Calculated properties

With the learned potential PET-OMATPES (at r2SCAN's structures), we obtain for hexagonal MnNiGa a MLIP formation energy of -0.413 eV atom⁻¹ and a machine-learned force field (MLFF) pressure in the DFT-optimised unit cell of 0.7 GPa.